DFT results

## wurtzite AlN alloyed with In at 16.7% of cation sites, where In-containing and In-free basal cation planes alternate, stress-free, Al40In8N48 cell
r²SCAN+rVV10 results
static dielectric constant perpendicular to c at fixed strain: 8.44
ε33^S (static): 9.61

## wurtzite AlN with La on 8.33% of the cation sites, with the dopants filling adjacent basal planes in turn, stress-free, Al44La4N48 cell
DFT-PBEsol results
static dielectric constant perpendicular to c at fixed strain: 10.30
ε33^S (static): 11.73

## wurtzite AlN alloyed with Y at 33.3% of the cation sites, stress-free, one quasi-random Al32Y16N48 cell
DFT-PBEsol results
static dielectric constant perpendicular to c at fixed strain: 10.90
ε33^S (static): 14.58

## wurtzite AlN alloyed with Sc at 29.2% of the cation sites, stress-free, one quasi-random Al34Sc14N48 cell
DFT-r2SCAN results
static dielectric constant perpendicular to c at fixed strain: 9.28
ε33^S (static): 12.30

## wurtzite Zn0.67Mg0.33O doped with In (8.33% of cation sites), charge-compensated by cation vacancies (4.17% of cation sites), stress-free, one quasi-random Zn26Mg16In4O48 cell
DFT-HSE06 results
remark: not checked against measurements
static dielectric constant perpendicular to c at fixed strain: 7.12
ε33^S (static): 11.11

## wurtzite Al0.75Sc0.25N alloyed with Y at 16.7% of the cation sites, (0001) film at -1% biaxial strain, one quasi-random Al28Sc12Y8N48 cell
DFT-r2SCAN results
remark: not checked against measurements
static dielectric constant perpendicular to c at fixed strain: 10.25
ε33^S (static): 13.73

## wurtzite ZnO alloyed with Mg at 41.7% of the cation sites, stress-free, one quasi-random Zn28Mg20O48 cell
DFT-HSE06 results
remark: not checked against measurements
static dielectric constant perpendicular to c at fixed strain: 6.82
ε33^S (static): 7.85

## wurtzite AlN alloyed with Sb at 16.7% of the cation sites, stress-free, one quasi-random Al40Sb8N48 cell
DFT (LDA) results
remark: the gap is narrow, which makes responses unsure
static dielectric constant perpendicular to c at fixed strain: 16.24
ε33^S (static): 20.45

## wurtzite Al0.75Sc0.25N alloyed with La at 16.7% of the cation sites, (0001) film at -3% biaxial strain, one quasi-random Al28Sc12La8N48 cell
r²SCAN+rVV10 results
remark: not checked against measurements
static dielectric constant perpendicular to c at fixed strain: 13.04
ε33^S (static): 15.19

## wurtzite-type AlN with magnesium substituted on 16.7% and zirconium on 16.7% of the cation sites, stress-free, one quasi-random Al32Mg8Zr8N48 cell
DFT-HSE06 results
static dielectric constant perpendicular to c at fixed strain: 9.32
ε33^S (static): 12.82

## wurtzite-type AlN with indium substituted on 4.17% and lanthanum on 4.17% of the cation sites, stress-free, one quasi-random Al44In2La2N48 cell
DFT-r2SCAN results
static dielectric constant perpendicular to c at fixed strain: 8.76
ε33^S (static): 10.30

## wurtzite AlN alloyed with Cr at 33.3% of the cation sites, stress-free, one quasi-random Al32Cr16N48 cell
DFT-HSE06 results
remark: the cell is held, and may deform if free
static dielectric constant perpendicular to c at fixed strain: 21.52
ε33^S (static): 12.45

## wurtzite Al0.67Sc0.33N alloyed with La at 8.33% of the cation sites, (0001) film at +2% biaxial strain, one quasi-random Al28Sc16La4N48 cell
DFT-PBEsol results
remark: not checked against measurements
static dielectric constant perpendicular to c at fixed strain: 12.11
ε33^S (static): 18.05

## wurtzite Al0.75Sc0.25N doped with Mg on 18.8% of cation sites and charge-compensated by vacancies on 6.25% of the N sites, stress-free, one quasi-random Al27Sc12Mg9N45 cell
r²SCAN+rVV10 results
static dielectric constant perpendicular to c at fixed strain: 9.34
ε33^S (static): 17.47

## wurtzite GaN alloyed with Sc at 66.7% of the cation sites, stress-free, one quasi-random Sc32Ga16N48 cell
r²SCAN+rVV10 results
remark: not checked against measurements
static dielectric constant perpendicular to c at fixed strain: 12.04
ε33^S (static): 36.24

## wurtzite-type AlN with magnesium substituted on 25% and tantalum on 12.5% of the cation sites, (0001) film at -1% biaxial strain, one quasi-random Al30Mg12Ta6N48 cell
DFT-r2SCAN results
remark: not checked against measurements
static dielectric constant perpendicular to c at fixed strain: 8.76
ε33^S (static): 10.82